Simulation summary

formula; space group; system; measured; theory; calculated band gap [eV]
PuCs₂Br₆; P3̄m1; -; -; HSE; 2.34
SnCu₃Ca₂; R3̄m; at the lattice parameters of Ca₂Pt₃Sn; -; HISS+SOC; 0.00
LiAuH2; R-3m; -3% uniaxial strain along [11-20]; -; HSE; 0.62
PtRbO₆I; P312; (112̄0) biaxial strain, ε = +0.8%; -; GGA-PBEsol; 1.96
In₃SbSe₂; I4/mmm; uniaxial [110] strain of +0.8%; -; HSE; 0.00
monoclinic CaC₂-II; -; -; -; HISS; 3.80
211 MAX phase AlTa₂C; -; (112̄0) biaxial strain, ε = -2%; unstrained AlTa2C (211 MAX phase, P63/mmc): band gap = 0 eV (a metal, no gap); r²SCAN; 0.00
Nb₂AgLiO₆; R3; -; -; HSE; 3.81